Computed values

Calculations on one impact of a neutral 50 eV Ar atom on clean (111) surface of copper (impact at 75° to the surface normal on a slab at 0 K, incoming line at perpendicular distances of 1.68 and 0.98 Å from two uppermost Cu atoms, depth positive below the highest host atom and negative above) with r²SCAN molecular dynamics (remark: one trajectory, not a mean) yield a kinetic energy of the slab (at 25.9 fs) of 0.00 eV, a kinetic energy of the slab (at 30.1 fs) of 0.00 eV, a kinetic energy of the slab (at 59.7 fs) of 0.14 eV, a kinetic energy of the slab (at 74.4 fs) of 0.82 eV, a kinetic energy of the slab (at 85.8 fs) of 1.46 eV and a kinetic energy of the slab (at 115.9 fs) of 0.62 eV. Calculations on one impact of a neutral 15 eV Ar atom on clean Si(100)-p(2×2) asymmetric-dimer surface after addition of 10.2 Cl/nm² (normal incidence, b = 1.55 Å and 1.81 Å to Cl atoms at 0.7 Å and 1.9 Å below the top respectively, Ts = 0 K, depth counted from the highest atom of the host, positive below) with r²SCAN molecular dynamics (remark: the total energy wasn't well conserved; one trajectory, not a mean) yield a kinetic energy of the slab (at 43.7 fs) of 3.67 eV, a kinetic energy of the slab (at 55.7 fs) of 5.72 eV, a kinetic energy of the slab (at 138.7 fs) of 4.32 eV, a kinetic energy of the slab (at 297.7 fs) of 5.12 eV, a kinetic energy of the slab (at 423.7 fs) of 3.20 eV and a kinetic energy of the slab (at 555.7 fs) of 3.66 eV. With r²SCAN molecular dynamics, we obtain for one impact of a neutral 35 eV Ar atom on reconstructed amorphous Al₂O₃ with F (normally incident, offset 0.1 Å from the centre of the widest interatomic gap at the top, straight-line path 0.39 Å from the Al 1.4 Å below the top and 1.55 Å from the O 0.9 Å below the top, Ts = 0 K, depth positive into the host from its highest atom, negative above) (remark: one trajectory, not a mean; a learned potential made the glass) a kinetic energy of the slab (at 64.6 fs) of 13.01 eV, a kinetic energy of the slab (at 107 fs) of 9.44 eV, a kinetic energy of the slab (at 147.3 fs) of 9.21 eV, a kinetic energy of the slab (at 168.3 fs) of 9.31 eV, a kinetic energy of the slab (at 207.4 fs) of 8.51 eV and a kinetic energy of the slab (at 248.7 fs) of 8.18 eV. Calculations on one impact of a neutral 50 eV Ar atom on clean (110) surface of tungsten (impact at 30° to the surface normal on a slab at 0 K, incoming line at perpendicular distances of 1.73 and 0.96 Å from two uppermost W atoms, depth positive below the highest host atom and negative above) with r²SCAN molecular dynamics (remark: one trajectory, not a mean) yield a kinetic energy of the slab (at 26.8 fs) of 1.05 eV, a kinetic energy of the slab (at 29.2 fs) of 4.35 eV, a kinetic energy of the slab (at 43 fs) of 25.14 eV, a kinetic energy of the slab (at 57.1 fs) of 17.52 eV, a kinetic energy of the slab (at 77 fs) of 15.23 eV and a kinetic energy of the slab (at 90.1 fs) of 16.09 eV.